Calculated properties

[optB88-vdW//rev-vdW-DF2] Zn(C2H5)2* dissociation to Zn(C2H5)* + C2H5* on C2H5-precovered Ru(0001) (4.9 C2H5 nm⁻²), periodic surface cell of 1.02 square nanometres (remark: the same calculation in rev-vdW-DF2 missed its lab check on clean surfaces' barriers; the layer has a lower arrangement that the search missed; the search may have missed a lower arrangement of the layer; no saddle, as the path falls straight to the products): maximum energy along the proposed reaction path, relative to the gas-phase reactant = -1.00 eV
[harmonic transition-state theory on r2SCAN+rVV10//rev-vdW-DF2] H elimination from SiHOC(CH3)(CHC(CH3)(O))* on Sc/Si-terminated ScSi(010), lattice axes ordered c < a < b, yielding SiOC(CH3)(CHC(CH3)(O))* + H* (remark: the same calculation in rev-vdW-DF2 missed its lab check on barriers; the barrier may be too low, as DFT didn't follow the whole path): log10 k_fwd (s⁻¹) at 200 °C = 4.7, log10 k_fwd (s⁻¹) at 300 °C = 6.3, log10 k_fwd (s⁻¹) at 400 °C = 7.3, log10 of the backward rate constant in site⁻¹ s⁻¹ at 300 °C and unit coverages = 6.0
[r2SCAN+rVV10] monoclinic HfO2(001) after amination, with bridge-bonded NH2 at 3.8 nm⁻² and bridge-bonded OH at 3.8 nm⁻², surface N atom (bonded to 2 H and Hf, and to Hf of the adsorbate; donating an H bond to O; 0.6 Å above the adsorbate-free surface's top heavy atom) beside reacted Hf(NMe2)4 (turned into C8H25HfN4 (with H from the slab, on N and O)), surface coverage 0.95 nm⁻² (remark: the surface is metastable, as it has a lower form; other products may be lower): bond distance R(N–H) = 1.02 Å, bond distance R(N–Hf) = 2.24 Å, substrate–adsorbate bond distance d(N–Hf) = 2.29 Å, r(H···O) as hydrogen-bond donor = 2.13 Å
[TASK] O interstitial near the amorphous Al2O3/amorphous SiO2 interface, at a depth of 0.1 Å in amorphous SiO2 from interface 2, bonded to 1 Al + 1 O for q = +1 and to 3 Al for q = -2 (remark: one site in one model; not converged with the cell's size; the same calculation in HSE06 missed its lab check): thermodynamic transition level ε(+1/0) relative to the valence band maximum of amorphous Al2O3 = 0.85 eV
[ωB97M-V/SMD//B3LYP-D4 with 12 explicit outer waters] ligand substitution [In(H2O)6]³⁺ + C5H8NO2⁻ → [In(C5H8NO2)(H2O)4]²⁺ + 2 H2O in water, ligand, in any protonation state: L-prolinate (remark: this method missed its lab check; the method's mean absolute error on like measurements is 2.5 log units): log₁₀ K_bind (25 °C) = 10.2, Δ_rG⦵(25 °C) = -58.4 kJ mol⁻¹
[r2SCAN+rVV10//rev-vdW-DF2] surface-bound Al(N(CH3)2)F2 on Ni2Al3 (10-11), Al-terminated (remark: the same calculation in rev-vdW-DF2 missed its lab check on binding energies): adsorption Gibbs free energy ΔG_ads(T, p) at T = 200 °C and p = 10 Pa, harmonic approximation = -1.71 eV, adsorption Gibbs free energy ΔG_ads(T, p) at T = 300 °C and p = 10 Pa, harmonic approximation = -1.42 eV, adsorption Gibbs free energy ΔG_ads(T, p) at T = 400 °C and p = 10 Pa, harmonic approximation = -1.14 eV
[r²SCAN] α-quartz GeO2 [P3121], Si on Ge's site next to Si on Ge's site, charge 0, C1 symmetry, local vibrational mode: the 2nd highest of 16: fractional contribution to the mode's kinetic energy from the largest contributor of 4 oxygen atoms 1.63 Å from the defect's silicon = 0.19, kinetic energy distribution (KED) fraction for the more strongly contributing of 2 O atoms located 1.62 Å from the defect Si = 0.17, KE(O)/KE(mode) for O at 1.62 Å from defect Si (lower ratio of 2 such atoms) = 0.15, mode kinetic energy fraction on O at 1.63 Å from the defect Si atom (2nd highest value among 4 such neighbors) = 0.11, fraction of the mode's kinetic energy on an O atom 1.63 Å from the defect's Si (3rd largest fraction among 4 such atoms) = 0.11, weight in the mode's kinetic energy distribution (KED) of a single O at 1.63 Å from the defect Si, 4th highest of 4 such atoms = 0.10
[GGA-PBEsol] amorphous SiO2 with 4.1 OH/nm², band of the antisymmetric Hf-O stretch of O bonded to C and Hf (mixed with the O-C stretch of CH3 bonded to O; one mode per cell) at the reacting site before the step O-H* + O-Hf(OMe)3* → (O)2Hf(OMe)2* + MeOH (earlier: Hf(OMe)4 monomer binds at O-H and loses OMe as MeOH), slab model with a cell area of 1.5 nm² (remark: not checked against measurements; one small patch, and a learned potential made the glass; less sure, as it couples to atoms that were held; rough, from few k-points): per-cell infrared absorption intensity summed over x and y in the surface plane = 59 km/mol
[HSE06 ΔSCF on r2SCAN+rVV10 geometries] hydroxylated monoclinic ZrO2(-111), with 4.5 bridging OH per nm², C atom (bonded to N and 2 C; C-N 1.37 Å, C-C 1.40 to 1.41 Å) of intact adsorbed benzotriazole, coverage 0.75 per nm² (remark: not checked against measurements; at best metastable, as a reacted form is lower; a bond of the surface opens): core-level C 1s binding-energy shift (relative to C bonded to N and 2 C in gaseous benzotriazole, 1.38, 1.40 and 1.41 Å from its heavy neighbours) = -0.60 eV
[r2SCAN+rVV10] a free-standing (101) film of 4 cation layers cut from polar orthorhombic (Pca21) Hf0.5Zr0.5O2, polar axis c, Hf and Zr in alternate planes, 1×2 cell, with 1 × (O²⁻ added on the positive face and O²⁻ taken off on the negative face) per 74 Å² cell (remark: not checked against measurements; it may have no barrier to the lower form; only metastable; the k-mesh can miss a band edge): electron affinity of the positive polar surface = 2.73 eV, EA (negative polar face) = 2.71 eV, calculated band gap (counting any surface states) = 3.43 eV
[ωB97M-V//r2SCAN+rVV10] MgF2(110), reaction Mg(acnac)* + F* → Mg vacancy + MgF(acnac)(g) (acnac = 4-iminopent-2-en-2-olate) at a top Mg atom (originally bonded to 5 F), 1.58 nm² cell (remark: not checked against measurements): desorption energy of the volatile etch product = 5.54 eV
[r2SCAN+rVV10] otherwise hydrogen-covered (110) surface of silicon, reaction SnH3* + H* → SnH2* + H2(g) (elimination from an adsorbed fragment; the group's H leaves with the other site's H) at two bonded surface atoms (Ge-SnH3 and Ge-H), computational cell spanning 1.25 nm^2 (remark: so low a frequency is only rough): lower limit for the imaginary reaction-coordinate frequency of the activated complex = 100 cm⁻¹
[rev-vdW-DF2] cyclo[CH(SiH2)CHCHCHCH]* → cyclo[CH(SiH)CHCHCHCH]* + H* step on tetragonal MoSi2(110) (Mo/Si termination): breaking Si-H bond distance at the TS = 2.57 Å, rigid-slab imaginary frequency at the first-order saddle point, given as a positive number = 210 cm⁻¹, Q_ads^TS (Bader, net) = -1.65 e, change in forward activation energy on including zero-point energy = -0.07 eV
[HSE] cubic yttria [Ia-3], Co atom occupying an Y lattice site, Y site with O coordination number 6 and average bond distance 2.28 Å, supercell moment 3 μB for charge -1, 2 μB for charge -2, metastable atomic arrangement for charge -1 (remark: one vibration describes it poorly; the host also self-traps holes; such values missed their lab check): luminescence band width at 0 K for capture of a hole by the defect with charge -2 = 0.43 eV
[r2SCAN on r2SCAN+rVV10 geometries] adsorbate-free Rh (111) facet, O atom (bonded to C and Ti, and to Rh of the surface; one of 3 alike) of intact adsorbed Ti(OMe)4, surface coverage 1.01 nm⁻²: O Bader charge (ground state) = -1.12 e, Bader charge on core-ionised O, counting the hole's positive charge = -0.72 e, increase in the adsorbate's Bader electron population with the core hole (an overestimate of the charge transfer) = 0.59, difference between the highest and lowest initial-state O 1s shifts of like atoms = 0.24 eV
[r2SCAN ΔSCF on r2SCAN+rVV10 geometries] adsorbate-free Cu (111) facet, C atom (bonded to H, 2 C and Ru; one of 2 alike) of intact adsorbed tricarbonyl(1,3-cyclohexadiene)ruthenium, surface coverage 1.14 nm⁻² (remark: its lab check passed, but had no case like this; partly dissociated, with a bond stretched by over 18%; at best metastable, as a reacted form is lower): C 1s binding energy (referenced to the Fermi level, calibrated to one measured line) = 284.22 eV